DFT results

Cd2HgZnSe4 [Cm], +0.8% biaxial strain in the (001) plane; DFT (LDA) (remark: doubtful: the gap is so narrow that the bands may be crossed or inverted); theoretical E$_g$: 0.0 eV
AlB3As4 [R3m], at 16 GPa; DFT-PBEsol; theoretical E$_g$: 0.0 eV
AuSb [P21/m]; MS0; theoretical E$_g$: 0.0 eV
Co$_2$C (dicobalt carbide) [No. 58], +2.4% [100] uniaxial strain; OFR2; theoretical E$_g$: 0.0 eV
Mg2CuAlSe4 [I-42m]; r2SCAN+D4+SOC; theoretical E$_g$: 2.0 eV
Al$_2$MgSeS$_3$ [No. 8]; DFT-r2SCAN; theoretical E$_g$: 3.0 eV
HfCoGe2 [P4/nmm]; DFT-PBEsol; theoretical E$_g$: 0.0 eV
InCs$_2$As [No. 38]; PBEsol+D3(BJ); theoretical E$_g$: 0.2 eV